First-principles data

compound, case, theory, remark, result
"In-substituted Al0.75Sc0.25N in the layered hexagonal phase, kept flat, with In at 4.17% cation-site occupancy", "stress-free, Al34Sc12In2N48 SQS supercell, one configuration", r2SCAN+rVV10, -, effective coordination number of N 4.5; mean bond length of N 2.004 Å
bare W(110), "reaction HfCl4 → HfCl3* + Cl* at a full inhibitor layer of acetic acid (bound by AcOH → C2H3O2* + ½ H2; 7.4 per nm²), 1.48 nm² cell", rev-vdW-DF2//r2SCAN+rVV10, "not checked against measurements; the inhibitors move aside, over an unknown barrier", reaction energy (from the separated reactants to the adsorbed products) 0.54 eV